First-principles data

formula & space group & system & functional & remark & result \\
\hline
Na2BeS2 & Ibam & - & PET-OMAD-S (machine-learned potential) & - & compression modulus 39 GPa \\
orthorhombic Mg$_{3}$HgS$_{4}$ & Cmmm, #65 & sheared by +5.4% between the [100] and [010] axes & SevenNet-l3i5 (machine-learned potential) & - & energy difference ΔE with respect to the unstrained lattice 6.199 meV atom⁻¹; shear stress τ 1.934 GPa \\
tetragonal CaPdPtGa$_{2}$ & I$\bar{4}$m2, #119 & at the lattice parameters of CaPdCuGa$_{2}$ & r2SCAN-L & - & calculated bandgap 0.0 eV \\
orthorhombic Ti$_{2}$VPd$_{3}$Ge$_{3}$ & Amm2, #38 & - & r2SCAN+SOC & not the ground state; doubtful & mean atomic volume 15 Å³/atom \\